At the HISS level, Ga4C3 (space group R-3m) (-1.6% biaxial strain in the (0001) plane) shows a theoretical band gap of 1.38 eV.